Calculated properties

1. amorphous multicomponent oxide with In, Ga and Zn cations in a mole ratio of 2:1:1, O atom (bonded to 2 In, 1 Ga and 1 Zn; 3.89 Å from the defect) at interstitial H (charge +1; as a hydroxyl; nearest metals Ga at 2.4 Å, In at 2.5 Å, Zn at 2.6 Å, In at 2.6 Å and Zn at 3.0 Å): r²SCAN (remark: not checked against measurements; a learned potential made the glass; without the cell's charged background, about 0.2 eV higher per unit of positive charge; with the core hole its sign may differ) initial-state chemical shift of the O 1s binding energy from its mean in the defect-free film -0.11 eV, O 1s binding energy shift in the initial-state approximation, relative to the same atom without the defect 0.06 eV
2. bare Ru(0001) versus amorphous HfO2 with 6.7 OH per nm², initial uptake of MoO2Cl2 after the inhibitor acetylacetone (enol) (100 Pa; a full layer wherever it stays), precursor at 10 Pa: transition-state theory on r2SCAN+rVV10 (no better than guessing on published processes) (remark: this method missed its lab check on sticking probabilities; first steps on ideal surfaces, not a film's selectivity; one patch of a glass that a learned potential made; this approach missed its lab check on selectivity; uptake on HfO2 is rough; uptake on Ru(0001) may be too high) log10[uptake rate on Ru(0001) / uptake rate on HfO₂] at 250 °C 7.0, log10[uptake rate on Ru(0001) / uptake rate on HfO₂] at 400 °C 6.5